Computed values

1. gaseous ReI5: PBE0-D3(BJ) min. d(Re-I) (central atom–ligand) 2.561 Å, longest Re-I bond length, centre to ligand 2.653 Å, intrinsic atomic orbital (IAO) charge of the central Re atom 0.67 e, q(Re) of the central atom from Bader analysis 1.03 e